| Crystal | Symmetry | Theory | Remark | Formation energy [eV per atom] |
|---|---|---|---|---|
| ordered Ge0.2Si0.8C | No. 82 | SevenNet-l3i5 (machine-learned potential) | - | -0.14 |
| Zr10Pb7 | No. 162 | BLYP | doubtful: it includes the strain energy of another functional's geometry | -0.11 |
| Cd4Sn3Pb | No. 121 | GGA-PBEsol | - | 0.12 |
| ZnSnO2 | No. 99 | rVV10 | - | -1.26 |